First-principles data

crystal, symmetry, case, theory, highest power factor over relaxation time (300 K) [×10¹⁰ W/(m K² s)], highest power factor over relaxation time (600 K) [×10¹⁰ W/(m K² s)], highest power factor over relaxation time (900 K) [×10¹⁰ W/(m K² s)]
CuGa2AsSe2, I-4m2, electrons, HSE06 with spin–orbit coupling, 1.2, 4.3, 15
orthorhombic GaBF₄, Pnma, negative charge carriers (e⁻), HSE06 with spin–orbit coupling, 8.0, 25, 41
trigonal Y₂CF₂, P-3m1, negative charge carriers (e⁻), HSE06 with spin–orbit coupling, 12, 34, 61
Tl3TaSe4, I-43m, electrons, HSE06 with spin–orbit coupling, 14, 33, 48